When Ta at the Σ5 symmetric tilt GB in bcc W with boundary plane (310) and tilt axis [001] (on W sites, solute coverage 3.15 atoms/nm²) is calculated with r2SCAN, the shortest Ta-W distance is 2.71 Å, the Bader charge of the Ta solute is 0.82 e and the expansion normal to the boundary, relative to the clean one is 0.05 Å. We ran r2SCAN on an O atom (bonded to 3 Ga; 2.87 Å from the defect) at an O vacancy (charge 0; the missing O was bonded to 2 Ga and 1 Zn; nearest metals Ga at 1.2 Å, Ga at 1.5 Å, Zn at 2.7 Å, Ga at 3.5 Å and Zn at 3.6 Å) in amorphous GaZnO_x (Ga/Zn = 2/1) (remark: such values missed their lab check; a learned potential made the glass; includes a lasting rearrangement of the glass) and found that its quadrupole coupling C_Q of ¹⁷O is 5.84 MHz and its field-gradient asymmetry η is 0.21. When the band of the symmetric Si-C stretch of CH3 bonded to Si (mixed with the symmetric Si-O stretch of O bonded to two Si; one mode per cell) at the reacting site before the step O-SiMe3* + MgCp2 → O-Mg(C5H5)* + Si(C5H5)Me3 (earlier: SiMe3(NMe2) binds at O-H and loses NMe2 as HNMe2) on hydroxylated α-cristobalite SiO₂(101) (single silanols, 4.9 OH/nm²) (slab model with a cell area of 1.6 nm²) is calculated with r2SCAN+rVV10, the mean length of the stretching bonds is 1.860 Å and the Cartesian force constant between the bond's two atoms (along the bond) is 15.3 eV/Å². We ran r2SCAN+rVV10 on the reaction N-H* + SiH3(NiPr2) → N-SiH3* + HNiPr2 (first ligand exchange) on amorphous Si3N4 with 4.3 NH2 and 4.3 NH per nm² (computational cell spanning 1.16 nm^2) (remark: its edge-sharing tetrahedra may be unusually reactive; one patch of a glass that a learned potential made) and found that its highest occupied level of the slab (after the step, with any gaseous product gone, relative to vacuum) is -4.81 eV, its lowest unoccupied level of the slab (after the step, with any gaseous product gone, relative to vacuum) is -1.00 eV and its change in the cell's outward dipole (after the step, with any gaseous product gone, from the surface before the step) is -0.19 e Å. When polar o-Hf₀.₅Zr₀.₅O₂ with 3.12% of the cations replaced by Sr and 1.56% of the O sites left vacant as compensation ((001) film, 0% biaxial strain, Zr₁₆Hf₁₅SrO₆₃ SQS cell, homogeneous polarization switching with polar and spacer layers interchanged) is calculated with HSE06 on r2SCAN+rVV10 geometries, the computed band gap (at the transition state) is 5.4 eV. We ran optB86b-vdW on r2SCAN geometries on dissolved Ag in hafnium monocarbide in Fm3̄m (chemical-potential range limited by precipitation of the pure elements or by vacancies forming spontaneously, without other compounds as competing phases) (remark: the same calculation in r2SCAN missed its lab check) and found that its equilibrium activation energy of diffusion by C vacancies, from its most stable site (Hf-rich) is 3.63 eV and its equilibrium activation energy of diffusion by C vacancies, from its most stable site (C-rich) is 5.04 eV. When Mo at the fcc Ir Σ7 (321)[1̄11] symmetric tilt GB (Ir substitutional site, 2.5 Å off the boundary plane, 1 solute/0.83 nm²) is calculated with r2SCAN (remark: this method missed its lab check), the segregation energy from a substitutional site in bulk Ir (negative if bound) is 0.30 eV. When an ordered monolayer of the carboxylic acid C8H8O2 (R-COOH → RCOO* + ½ H2, R = benzyl) on Mo(110) (clean surface) is calculated with optB88-vdW on rev-vdW-DF2 geometries (remark: this kind of calculation missed its lab check; at one density or more, a carboxylate has bent over, and binds through its carbon too), the packing density with the lowest energy per molecule (out of 3.58, 4.09 and 4.77) is 4.09 molecules/nm². We ran r2SCAN+rVV10//rev-vdW-DF2 on atomic H adsorbed on Al-terminated RuAl(100) precovered with 16.1 H per nm² (periodic surface cell of 1.61 square nanometres) (remark: the same calculation in rev-vdW-DF2 missed its lab check on clean surfaces; the layer rearranges into a higher form than its reference, and a lower one may exist; the clean surface's cell may differ in width) and found that its change in adsorption energy from the clean surface (positive if weaker) is -0.09 eV. When the H–O complex (Hᵢ–Oᵢ) in hexagonal lanthanum(III) oxide in P3̄m1 (charge -1, at a 6-fold site of O, C2h symmetry, local vibrational mode: the 3rd highest of 5) is calculated with RPBE at r2SCAN's lattice (remark: the structure may be metastable in r2SCAN), the harmonic wavenumber (70-site cell, one k-point) is 1081 cm-1. We ran r2SCAN on Sb on Cd's site in zinc-blende CdTe in F-43m (net spin 0 μB at charge +1 and 1 μB at charge 0) (remark: one vibration describes it poorly; from an extrapolated curve; such barriers missed their lab check, and real ones can be far lower) and found that its Marcus capture barrier (electron capture at charge +1) is 0.14 eV. We ran LAK on r2SCAN geometries on an O atom (bonded to 2 In and 2 Zn; 3.41 Å from the defect) (the lower in coupling of 2 such) at an O vacancy (charge +2; the missing O was bonded to 1 In, 1 Ga and 2 Zn; nearest metals Zn at 2.6 Å, In at 2.6 Å, Ga at 2.7 Å, Zn at 2.8 Å and Ga at 3.2 Å) in amorphous In-Ga-Zn oxide (In:Ga:Zn = 1:1:4) (remark: such values missed their lab check; a learned potential made the glass) and found that its quadrupole coupling C_Q of ¹⁷O is -2.82 MHz. We ran r2SCAN+rVV10 on one B atom on free-standing monolayer 1H-MoS₂ with two S vacancies, one in each face and as close as they can be (at the point of landing) and found that its distance from the sheet's mid-plane is 0.83 Å, its Bader charge of B is -0.50 e, its magnetic moment in the PAW sphere of B is 0.06 μB, its shortest distance from the guest B to the sheet's Mo is 2.02 Å, its largest displacement of an atom of the sheet is 0.26 Å and its net spin moment is 1 μB. We ran r2SCAN on Arᵢ migration in ruthenium metal in P6₃/mmc (Ar adjacent to 7 Ru at the highest saddle for diffusion parallel to the (001) plane) and found that its shortest Ar-Ru distance is 2.08 Å, its distance of Ar from the nearest ideal Ru site is 1.51 Å and its length of Ar's hop is 1.60 Å. When polar o-HfO₂ with 6.25% of the cations replaced by Tm and 1.56% of the O sites left vacant as compensation (cell and ions relaxed to zero stress, single Hf₃₀Tm₂O₆₃ SQS cell) is calculated with LDA, the mean static permittivity (at fixed strain) is 21.0, the static permittivity along the long axis a (at fixed strain) is 18.8, the static permittivity along b (at fixed strain) is 22.8 and the static permittivity along the polar axis c (at fixed strain) is 21.5. When the dissociation of adsorbed CH₂C(O)CCHCHC into adsorbed CHC(O)CCHCHC and H on Pt(111) is calculated with RPBE//rev-vdW-DF2 (remark: not checked against measurements), the reaction energy (each species adsorbed separately) is -0.10 eV. When the cleavage of the Ge–O bond by H₃PO₄ in water for the Ge(OH)₃-OGe(OH)₃ cluster model of GeO₂ (1 additional explicit water molecule(s), etchant 1 mol/L, associative pathway) is calculated with r2SCAN-D4/SMD//B3LYP-D4 (remark: this method missed its lab check), the Gibbs energy of the product complex relative to the separated reactants (25 °C) is 1.0 kJ/mol. When the reaction Si-O + H2S → Si-SH + H-O of one molecule with one Si-O bond in amorphous-phase Si₂N₂O (attack at the Si of one SiO1N3 unit, 1.64 Å bond taken as typical, leaving O shared by 2 Si with a bridging angle of 114°) is calculated with r2SCAN on r2SCAN+rVV10 geometries (remark: the same calculation in r2SCAN+rVV10 missed its lab check on reaction energies; a learned potential made the glass; other bonds change too; the attacked bond doesn't fully break), the reaction energy (from the free gas and the empty glass, negative if favourable) is 3.13 eV. When an N atom (bonded to 3 Ta at 2.06 to 2.68 Å and 2 Hf at 2.10 to 2.15 Å; 0.8 Å from the defect's centre; 1.5 Å into the monoclinic HfO2(001) from the electrode's outer plane) at an O vacancy (1.9 Å into the monoclinic HfO2(001) from the electrode's outer plane) in a stack of TaN(001)/monoclinic HfO₂(001)/TaN(001) is calculated with r2SCAN ΔSCF (remark: atoms' shifts narrowly missed their lab check; one small model of the interface; the stack has a lower, rebuilt form; atoms move off their sites), the core-level N 1s binding energy (from the Fermi level, calibrated to one measured line) is 397.05 eV and the core-level N 1s binding-energy shift (relative to the mean line inside the electrode without the defect) is -0.66 eV. We ran r2SCAN on monoclinic (P21/c) ZrO2 with Tm on 18.8% of the cation sites and compensating vacancies on 4.69% of the O sites (stress-free, one quasi-random Zr26Tm6O61 cell) (remark: not checked against measurements; the polar phase is strongly distorted; the monoclinic phase is strongly distorted) and found that its energy relative to the polar Pca21 phase is -20.3 meV per formula unit. When amorphous Ta36Al24C40 (melt-quenched, atoms at rest) is calculated with LDA + Kubo-Greenwood on PBEsol geometries (remark: the same calculation in r2SCAN missed its lab check on glasses; some light atoms bonded to each other; a learned potential made the glass), the residual resistivity is 219 μΩ cm. We ran PBEsol + non-self-consistent spin-orbit coupling on rescaled r2SCAN geometries on a free-standing 1.94 nm thick (001) film of zirconium trialuminide in I4/mmm (D0_23, 13 layers, both faces aluminum-terminated, cutting plane 2.14 Å above the next aluminum/zirconium layer) and found that its density of states at the Fermi level is 0.462 states/(eV atom). When Sn substituting for Si at the coincidence interface of Si-terminated CoSi2(111) with Ru(0001) (one solute atom per 0.86 nm², matched at 7:13 surface cells, rotated by 5.2°, Ru strained by 2% and 2%) is calculated with r2SCAN (remark: not checked against measurements; an idealized interface, with no sites tried inside the Ru), the segregation energy from a substitutional site in bulk CoSi2 (negative if bound) (most stable site) is -0.48 eV. We ran RPBE on rescaled rev-vdW-DF2 geometries on Rh occupying a single Ru vacancy in CsCl-type RuSi, 2.2 Å below the mixed Ru–Si termination of the (110) surface (remark: the same calculation in rev-vdW-DF2 missed its lab check on pure metals) and found that its substitution energy (Rh taken from solid Rh, Ru returned to solid Ru) is -0.23 eV and its segregation energy (from the like site 4.2 Å deep, negative if this site is favored) is -0.15 eV.